amorphous Ga$_{2}$O$_{3}$, O atom (bonded to 3 Ga at 1.81 to 2.06 Å), defect-free, melt-quenched sample 1
functional: LAK on r2SCAN geometries
remark: such values missed their lab check; a learned potential made the glass
quadrupole coupling C_Q of ¹⁷O: 5.12 MHz

gaseous CH3CF2, name: 1,1-difluoroethyl radical
functional: r2SCAN-D4//ωB97X-D3(BJ)
remark: not checked against measurements
vertical ionization energy: 9.18 eV
anion vertical detachment energy: 1.38 eV

gaseous HCN⁺, doublet, cation of: hydrogen cyanide
functional: ωB97X-D3(BJ)
zero-point energy: 0.405 eV

gaseous Hf(SiMe3)Cl3, name: trichloro(trimethylsilyl)hafnium
functional: ωB97X-D3(BJ)
Hirshfeld charge on the Hf atom: 0.57 e
Hirshfeld charge on the trimethylsilyl ligand: -0.04 e
Hirshfeld charge on each Cl atom: -0.18 e

WC (P$\bar{6}$m2, no. 187), WC prototype, fully relaxed shear in the (10$\bar{1}$0)[$\bar{1}$2$\bar{1}$0] slip system
functional: r²SCAN
lowest phonon frequency (over a small supercell's wavevectors without the translations, negative if imaginary, at 24.5% shear strain): 3.63 THz

Si, Pt$_{Si}$-Al$_{Si}$ pair, charge 0, spin 1/2, about C1 symmetry, nucleus: Si with 3 Si at 2.34 to 2.36 Å and 1 Pt at 2.35 Å, with the most spin
functional: HSE06
net spin on the atom (in its Voronoi cell): 0.205 electrons
net s spin on the atom (in its PAW sphere): 0.009 electrons
net p spin on the atom (in its PAW sphere): 0.079 electrons

gas-phase ligand exchange NiCp2 + Al(CH3)3 → Ni(CH3)Cp + Al(CH3)2Cp
functional: transition-state theory with Eckart tunneling on PW6B95-D3(BJ)//ωB97X-D3(BJ)
remark: not checked against measurements; one step's saddle wasn't found in DFT
log10 of the rate constant in cm³ molecule⁻¹ s⁻¹ (100 °C, high-pressure limit): -22.4
log10 of the rate constant in cm³ molecule⁻¹ s⁻¹ (200 °C, high-pressure limit): -19.2
log10 of the rate constant in cm³ molecule⁻¹ s⁻¹ (300 °C, high-pressure limit): -17.7
log10 of the rate constant in cm³ molecule⁻¹ s⁻¹ (400 °C, high-pressure limit): -17.1

NiSi$_{2}$ (Fm$\bar{3}$m, no. 225), unsupported (111) film with a thickness of 1.86 nm, made, 18 atomic planes, Si termination top and bottom, bulk-truncated d$_{12}$(Si–Ni) = 0.78 Å, 300 K, I ∥ [10$\bar{1}$]
functional: r²SCAN
remark: not checked against measurements
ballistic conductance per width: 11.4 G₀/nm
ballistic conductance per cross-sectional area: 0.473 ×10¹⁵ S/m²
ratio to the bulk's ballistic conductance per area: 0.858
ratio to the bulk's conductivity (at the same constant relaxation time): 0.675

free-standing rutile (P42/mnm) TiO$_{2}$(001) slab with 10 cation layers, double-sided adsorption, 4 H$_{2}$O per side per (2×2) cell of 84 Å²
functional: PBEsol on r2SCAN+rVV10 geometries
remark: not checked against measurements; these methods wrongly put other TiO2 phases below rutile
energy relative to the bulk rutile (P42/mnm) phase and free H2O at 0 K: 74.9 meV per cation

InGaZnO$_{4}$ (amorphous, low density, 4.75 g/cm³), O atom (bonded to 2 In and 1 Zn; 3.76 Å from the defect) at an O vacancy holding two H (charge 0; as two H on metals; the missing O was bonded to 2 In, 1 Ga and 1 Zn; nearest metals In at 2.0 Å, Ga at 2.3 Å, In at 2.5 Å, Zn at 2.5 Å and Zn at 3.4 Å)
functional: LAK on r2SCAN geometries
remark: such values missed their lab check; a learned potential made the glass
quadrupole coupling C_Q of ¹⁷O: 4.44 MHz

amorphous indium zinc oxide with an atomic In:Zn ratio of 2:1, O atom (bonded to 3 In and 1 Zn; 2.82 Å from the defect) at an O vacancy (charge +2; the missing O was bonded to 3 In; nearest metals In at 2.2 Å, In at 2.4 Å, In at 2.6 Å, In at 3.2 Å and Zn at 3.3 Å)
functional: r²SCAN
remark: such values missed their lab check; a learned potential made the glass; the sign means little, as η is near 1
quadrupole coupling C_Q of ¹⁷O: -2.64 MHz
field-gradient asymmetry η: 0.94

3R-MoS2 (R3m), Al on Mo's site
functional: HSE06
distance from the Al atom to its nearest neighbour, S (charge -3): 2.37 Å
displacement of the Al atom from the lattice site (charge -3): 0.00 Å

HfZrO$_{4}$ (P$\bar{1}$, no. 2), point defect As$_{O}$, ordered alloy, Wyckoff position 2i with 1 Hf, 2 Zr and 1 O neighbors at an average distance of 2.20 Å, most favorable growth conditions for this defect, Δμ_As = 0 eV, Δμ_O = -4.18 eV
functional: r2SCAN with HSE06 band edges
remark: an unsure finite-size correction; not checked against measurements
formation energy with Fermi level at valence band top (charge +5): -7.64 eV
formation energy with Fermi level at valence band top (charge +4): -5.60 eV

2D In$_{2}$Se$_{3}$ (monolayer, structure type α-In$_{2}$Se$_{3}$), at +2% biaxial strain, in a form that is polar, but stacked as AbBaC, on the polar form's lattice
functional: r²SCAN
remark: not checked against measurements
energy relative to the polar form: 4.27 meV per 5-atom cell

Ir_6 on the α-cristobalite SiO$_{2}$(101) surface, surface F concentration 4.9 nm⁻², most stable structure located, not reacted with the substrate
functional: r2SCAN+rVV10
remark: this method missed its lab check; an atom lies within the surface; includes the cost of raising sunken adatoms to the surface; rests on an intact structure that is metastable against reacting with the surface; the program warned about an electronic state
energy to detach one atom as an isolated adatom: 4.27 eV

OH-terminated m-HfO$_{2}$($\bar{1}$11) (terminal OH: 2.3 nm⁻², bridging OH: 2.3 nm⁻²), surface Hf atom (bonded to 6 O, and to N of the adsorbate; 1.8 Å below the adsorbate-free surface's top heavy atom; one of 2 alike) beside reacted Sn(NMe2)4 (turned into C8H25N4Sn (with H from the slab, on Hf and O)), coverage 0.76 × 10¹⁴ cm⁻²
functional: PBEsol ΔSCF on r2SCAN+rVV10 geometries
remark: its lab check passed, but had no case like this; its calibration, in a metal, may not carry over; other products may be lower; less sure for a transition metal in a compound
core-level Hf 4f7/2 binding energy (from the vacuum level of the adsorbate-free surface, calibrated to one measured line): 21.09 eV

the coincidence interface of B20 CoSi(001) with O-terminated α-quartz SiO2(0001), matched at 8:7 surface cells, rotated by 0°, SiO2 strained by 2.9% and 1.8%
functional: r²SCAN
remark: this method missed its lab check; an idealized interface; a lower structure may exist; the partner has distorted; the bare oxygen-rich face may have a lower form; the interface was relaxed in a higher electronic state; its electronic or magnetic state is unsure
work of adhesion: 4.32 J/m²
work of separation (each face keeping its interfacial atoms): 4.88 J/m²

gas-phase dissociative ionization e⁻ + In(iPr)2 → In(iPr) + iPr⁺ + 2 e⁻
functional: B2GP-PLYP-D3(BJ)//ωB97X-D3(BJ)
remark: not checked against measurements
thermochemical threshold energy at 0 K: 8.04 eV

TiCp adsorbed on Si-terminated TiSi(210) (axes b < c < a)
functional: r2SCAN+rVV10//rev-vdW-DF2
remark: the same calculation in rev-vdW-DF2 missed its lab check
formation energy (against Ti(s), CH4(g) and H2(g)): 4.66 eV

first intermediate in the aqueous cleavage of the Si-Si bond of SiH(NH2)2-SiH3 (a cluster model of silicon-rich nitride) by OH⁻, 3 further explicit waters, etchant at 1 mol/L, associative path; at this point: adduct
functional: ωB97M-V/SMD//B3LYP-D4
Si-Si Wiberg bond order (bond to the leaving group): 0.87
intrinsic atomic orbital charge on the central Si: 1.18 e
intrinsic atomic orbital charge on the leaving Si: 0.24 e
Si-O Wiberg bond order (new bond): 0.46

removal of one chlorine atom from an isolated HfHCl molecule to leave HfH
functional: B2GP-PLYP-D3(BJ)//ωB97X-D3(BJ)
remark: not checked against measurements
bond dissociation energy at 0 K: 5.21 eV

O_i point defect near the interface of a-HfO$_{2}$ on a-In$_{3}$GaZn$_{2}$O$_{8}$, 5.8 Å into the amorphous In3GaZn2O8 from interface 2, bonded to 1 O at charge +2, bonded to 1 Ga + 2 In + 1 Zn at charge -2
functional: HSE06
remark: one site in one model; the defect moves or rebonds away from this site
net spin moment (charge state -2): 0.00 μB
length of the O atom's shortest bond, to Ga (charge state -2): 2.048 Å
intrinsic atomic orbital (IAO) charge of the O atom (charge state -2): -0.89 e

gaseous WCl3Br, name: bromotrichlorotungsten
functional: ωB97X-D3(BJ)
zero-point energy: 0.121 eV
lowest harmonic wavenumber: 69 cm-1
highest harmonic wavenumber: 423 cm-1

amorphous In-Ga-Zn-O (In:Ga:Zn = 3:1:1), In atom (bonded to 5 O and 1 H; to 6 O without the defect; 2.22 Å from the defect) at an O vacancy holding one H (charge +1; as H on metal; the missing O was bonded to 3 In; nearest metals In at 2.0 Å, In at 2.1 Å, In at 2.2 Å, In at 3.2 Å and Ga at 3.6 Å)
functional: r²SCAN
remark: not checked against measurements; a learned potential made the glass; without the cell's charged background, about 0.2 eV higher per unit of positive charge; with the core hole its sign may differ
initial-state In 1s binding-energy shift (relative to its element's mean in the defect-free film): 0.18 eV
initial-state In 1s binding-energy shift (relative to the same atom without the defect): 0.61 eV